When ordered Cd0.5Hg0.5Te (R3m) is calculated with DFT (r2SCAN), the volume is 35.4 A^3/atom.
We ran MACE-MPA-0 (machine-learned potential) on Al2V3Ti3C4 (P3m1) (remark: without LO-TO splitting) and found that its highest Γ-point phonon frequency is 681 cm^-1.
We ran DFT-PBEsol on Al3VO6 (R3) (-3% biaxial strain in (0001), no Poisson relaxation) and found that its largest on-site spin moment is 1.804 μ_B.
We ran DFT-PBE on AlGa2N3 (P-3m1) and found that its incompressibility is 224 GPa.
When ordered MoSe0.5S1.5 (P3m1) ((0001) in-plane biaxial strain of -0.8%) is calculated with GFN1-xTB (tight binding) (remark: doubtful: it relaxed to a cell whose proportions differ from the given one's by over 8%), the calculated direct gap Eg,dir is 1.022 eV.
When In3GaP2As2 (Pm) is calculated with DFT-PBEsol, the formation enthalpy is -0.20 eV/atom.
We ran DFT-PBEsol on Al2Os (Immm) and found that its electronic density of states near the Fermi level (within about 0.4 eV) is 0.672 states/eV per atom and its largest on-site spin moment is 0.000 μ_B.
We ran rev-vdW-DF2 on germanium monosulfide (GeS) (F-43m) and found that its density is 3.131 g/cm³, its avg. NN distance rNN is 2.622 Å, its a-axis lattice constant is 6.056 Å and its minimum pair distance r_min around Ge sites is 2.622 Å. Experiment gives GeS (amorphous) a density of 3.31 g/cm³ (red-brown form, specific gravity).
When TiScN2 (P4/mmm) (ordered P4/mmm structure with 22% unlike-atom pairs) is calculated with DFT-PBE, the a-axis lattice constant is 3.096 Å, the lattice parameter c is 13.12 Å, the density is 4.787 g/cm³ and the avg. NN distance rNN is 2.135 Å.
We ran DFT-PBEsol on TiPbCSn (P3m1) (at 2 GPa) and found that its a-axis lattice constant is 3.368 Å, its lattice parameter c is 16.18 Å, its density is 8.059 g/cm³, its avg. NN distance rNN is 2.378 Å, its distance from tin to the closest atom in its first coordination shell is 2.108 Å and its maximum first-shell Sn–neighbour separation r_max is 2.122 Å.
When VScLa2O6 (P4/mmm) (fixed La2ScAlO6 cell) is calculated with DFT-PBEsol, the calculated VBM–CBM gap is 0.00 eV.
We ran PW91 on Al2ScYN4 (C2) and found that its me* is 0.39 m₀.